| Compound | Symmetry | Theory | Result |
|---|---|---|---|
| VRh3Al2 | P4/mmm | r2SCAN+SOC | V orbital moment for magnetization along [1 −1 0] -0.005 μB; V orbital moment for magnetization along [110] -0.008 μB |
| monoclinic Ce1 Cu1 Np1 S4 | P21/m | r2SCAN meta-GGA | density of states at the Fermi level with spin-orbit coupling 0.17 per eV per atom |
| Sb8S3 | R-3m | r2SCAN+rVV10 | elastic stiffness constant C11 99.1 GPa; elastic stiffness constant C12 34.6 GPa; elastic stiffness constant C13 26.8 GPa; elastic stiffness constant C33 31.7 GPa; elastic stiffness constant C44 31.6 GPa; elastic stiffness constant C14 -16.3 GPa |
| monoclinic Na1 O8 Tl1 W2 | P2/c | r2SCAN meta-GGA | m*_DOS (electrons) 6.8 m0; conduction band effective density of states N_c at 300 K 4.5e+20 cm^-3; ΔE to next CB 0.00 eV; hole effective mass 4.2 m0; m*_DOS,h 7.6 m0; valence band effective density of states N_v at 300 K 5.3e+20 cm^-3 |
| orthorhombic B3 Ta1 Zr1 | Cmcm | r2SCAN meta-GGA | CIE 1976 lightness 77; CIELAB red-green coordinate a* 0.00; CIELAB b* 3; C* (CIELAB color) 3 |
| monoclinic Ge1 Te5 Zr4 | C2/m | r2SCAN+rVV10 | imaginary part of the interband dielectric function at 3 eV 8.6; imaginary part of the interband dielectric function at 5 eV 9.7 |
| trigonal Ce1 Ga1 O6 Sb1 | P-31c | r2SCAN shifted to the HSE06 gap | refractive index at 589 nm (E ⊥ c) 2.12; refractive index at 589 nm for light polarized along c 2.15 |
| tetragonal Ba5 Bi2 O2 | P4/mmm | r2SCAN+rVV10 shifted to the HSE06 gap | refractive index at 589 nm (E ⊥ c) 3.11; refractive index at 589 nm for light polarized along c 3.16 |